DFT results

- Co$_{4}$CuAgAl$_{2}$ intermetallic (space group Cmmm, #65), biaxially strained by +4.5% in the (001) plane, cell otherwise fixed: PBEsol+DMFT largest lasting moment of a d shell in the paramagnet 1.150 μB, largest instantaneous moment of a d shell 1.674 μB, mass enhancement of the quasiparticles 4.060
- mercury zinc cadmium telluride (HgZn$_{2}$CdTe$_{4}$) (space group Pm, #6): PBEsol volume 31 Å³/atom
- Ruddlesden-Popper Sr$_{2}$TiO$_{4}$, ε$_{biax}$ = +0.5% in the (110) plane: rigid-ion Morse (force field) energy relative to the unstrained cell 0.555 meV/atom, mean in-plane stress, positive in tension 1.274 GPa
- Mg3SnSe4 (space group P4/mmm): vdW-DF volume 24 Å³/atom